Computed values

r2SCAN+U predicts that the (001) surface of SrCrP2O7 (space group P21/c) (ending in O over Sr) has an onset of empty surface states below the bulk CB edge of 0.27 eV and a mean of the two principal surface stresses (tension positive) of -0.2 N/m. HSE06 gives Se_P in Na3As-type trilithium phosphide a (0/1+) level relative to the valence band maximum of 1.27 eV and a (0/1+) level's depth below the conduction band minimum of 0.04 eV.